DFT results

gaseous Se2 (name: diselenium) was studied in ωB97X-D3(BJ), where its R_Se–Se equals 2.144 angstrom.